First-principles data

| Compound | Space group | Theory | Remark | ΔEf [eV atom⁻¹] |
|---|---|---|---|---|
| Cd5HgS6 (cadmium mercury sulfide) | P3m1, No. 156 | DFT-LDA | - | -0.60 |
| Hf2W5N7 | C2/m | r²SCAN+SOC | doubtful: it includes the strain energy of another functional's geometry | -0.50 |